Calculations on a Be dopant on a Pd site in palladium diselenide (PdSe₂) (Pbca, no. 61) (sublattice concentration 1/8) with r²SCAN (remark: doubtful: it includes the strain energy of another functional's geometry) yield a ΔE_sub of 0.3 eV. Calculations on the (100) surface of SrRhSn (P4/nmm) (6.7 Å film) with HSE (remark: doubtful: it includes the strain energy of another functional's geometry) yield a surface energy of 0.7 J m-2. Calculations on MoRu3 (P63/mmc) with HSE yield a DOS near E_F (about ±0.4 eV) of 0.783 states/eV per atom, a Hill shear modulus of 191.4 GPa, a VRH Young's modulus of 484.0 GPa, a C11 of 584.1 GPa, a C12 of 228.6 GPa and a C13 of 198.6 GPa. Calculations on Ga3SeS2 (Cm) with DFT-LDA yield a harmonic mean of the directional hole effective masses of 0.336 m₀. Calculations on the (001) surface of TaV2N (C2/m) (5.6 Å film) with GGA-PBEsol yield a net spin moment of 0.4 μB per atom. Calculations on Hf₂Ta₂C₃N (Pmmm, no. 47) with r²SCAN yield a cell length a of 3.219 Å, a unit-cell parameter b of 4.482 Å and a length of lattice vector c of 6.441 Å. Calculations on V substituting for Mo in ZnMoO4 (P21/c) (1 in 4) with GGA-PBEsol yield a cell spin magnetic moment of 1 μB and a maximum atom-resolved spin moment of 0.216 μB. With GGA-PBEsol, we obtain for PdCr2Te4 (I41/amd) a DOS near E_F (about ±0.4 eV) of 0.532 states/eV per atom, a spin polarisation near the Fermi level of 19.78 % and a maximum atom-resolved spin moment of 2.859 μB. Calculations on the (11-20) surface of NiCu2Al (R3m) (7.9 Å film) with HSE yield a work function φ of 4.1 eV. Calculations on a neutral vacant Al site (12-fold site) in NiCuAl₄ (P-3m1, no. 164) (24 atoms per supercell) with rVV10 yield a DOS near E_F (about ±0.4 eV) of 0.396 states/eV per atom. With DFT-LDA, we obtain for a (0001)-oriented slab of calcium metal (Ca) (approx. thickness 13 Å, Sr instead of the outermost Ca) a work function φ of 3.0 eV. Calculations on Sr₅Bi₂O₂ (P4/mmm, no. 123) with GGA-PBEsol yield an average volume per atom of 28 Å3/atom. With HSE, we obtain for Ga₃N₂P (Cmc2₁, no. 36) an average volume per atom of 14 Å3/atom. Calculations on the V₅Ir(1 0 0) surface (Cmmm, no. 65) (film 6.4 angstroms in thickness) with GGA-PBEsol yield a DOS near E_F (about ±0.2 eV) of 1.083 states/eV per atom. With MS-PBEl, we obtain for the (100) surface of YSc2N3 (P4/nmm) (8.2 Å film) (remark: doubtful: the gap is so narrow that the bands may be crossed or inverted) a calculated band gap E_g of 0.0 eV. Calculations on a P dopant on a Se site in Ba₃In₂O₅Se (P4/mmm, no. 123) (sublattice concentration 1/4) with r²SCAN yield a cell length a of 4.223 Å, a length of lattice vector c of 11.73 Å, an average of the 22 shortest interatomic distances from the doping site of 3.877 Å and a per-atom volume change ΔV/V_0 of 0.192 %. Calculations on Sc₈Bi₃AsTe₄ (R-3m, no. 166) with OFR2 yield a DOS near E_F (about ±0.4 eV) of 0.546 states/eV per atom. With rVV10, we obtain for a neutral Te interstitial in HfTe2 (P63mc) (24-atom cell) a DOS near E_F (about ±0.4 eV) of 0.406 states/eV per atom. With LDA (VWN), we obtain for the MgCe₂Cu₂(1 0 0) surface (P4/mbm, no. 127) (film 3.9 angstroms in thickness) a DOS near E_F (about ±0.2 eV) of 4.387 states/eV per atom, a spin polarisation near the Fermi level of 74.71 % and a maximum atom-resolved spin moment of 0.988 μB. Calculations on the Hf₂MnIn(1 1 0) surface (P4/mmm, no. 123) (film 8.9 angstroms in thickness) with DFT-LDA (remark: doubtful: it includes the strain energy of another functional's geometry) yield a surface energy of 2.1 J m-2. Calculations on a neutral Sc vacancy (site 4 of 5) in YSc5InN7 (R3m) (42-atom cell) with DFT-LDA (remark: doubtful: the moment doesn't fit the electron count, so bands are partly filled on this k-mesh) yield a calculated largest eigenvalue gap in the neighborhood of the Fermi level of 0.474 eV and a calculated HOMO-LUMO energy gap ΔE_HL of 0.000 eV. With GGA-PBEsol, we obtain for neutral antisite Zr on the Sn sublattice in Zr₆RuSn₂ (P-62m, no. 189) (27-atom supercell, elemental reference states) an E_form of 1.8 eV. With AM05, we obtain for a Ga dopant on a B site in AlB2-type scandium diboride (sublattice concentration 1/16) (remark: doubtful: it includes the strain energy of another functional's geometry) a ΔE_sub of 2.3 eV. Calculations on Pb₂AuI₇ (P-1, no. 2) with GGA-PBEsol yield a Debye temperature (elastic) of 107.7 K. With r2SCAN+SOC, we obtain for an In dopant on a Ta site in α-ditantalum carbide (P-3m1, no. 164) (sublattice concentration 1/18) a DOS near E_F (about ±0.4 eV) of 0.251 states/eV per atom. With DFT-LDA, we obtain for the VMo(3 1 1) surface (Fd-3m, no. 227) (film 11.0 angstroms in thickness) (remark: doubtful: it includes the strain energy of another functional's geometry) a surface energy of 3.5 J m-2. Calculations on a neutral Te vacancy (site 7 of 10) in MgCdZn8Te10 (P1) (40-atom cell) with HSE yield a calculated largest eigenvalue gap in the neighborhood of the Fermi level of 2.063 eV and a calculated HOMO-LUMO energy gap ΔE_HL of 2.063 eV. Calculations on the (100) surface of Pd4Au2Cu5 (C2/m) (6.4 Å film) with HSE yield a work function φ of 4.7 eV. With mBEEF, we obtain for the MgZrPd₂(1 1 0) surface (Fm-3m, no. 225) (film 4.6 angstroms in thickness) a DOS near E_F (about ±0.2 eV) of 0.820 states/eV per atom. Calculations on Ca₆Si₂SO (C2/m, no. 12) with mBJ yield a harmonic mean of the directional hole effective masses of 0.342 m₀. Calculations on In substituting for S (site 1 of 3) in HfS3 (P21/m) (4.17% In) with TASK (remark: doubtful) yield a cell spin magnetic moment of 0.333 μB and a maximum atom-resolved spin moment of 0.029 μB. Calculations on Mg2SeTe (I-42d) with GGA-PBEsol yield an average volume per atom of 30 Å3/atom.